CsCl-type PdAl, (110) face by RPA, on RPBE's structures => RPA adsorption energy of CO -0.09 eV
Zr₆CN₂ in #162, (0001) face by RPA, on RPBE's structures => RPA adsorption energy of CO -2.44 eV